First-principles data

| crystal | symmetry | functional | remark | E_form [eV/atom] |
|---|---|---|---|---|
| ordered Mg0.5Zn0.5TiPt2 | #166 | optB88-vdW | doubtful: it includes the strain energy of another functional's geometry | -0.88 |
| Dy2FeRu3Si4 | #21 | PBEsol | - | -0.86 |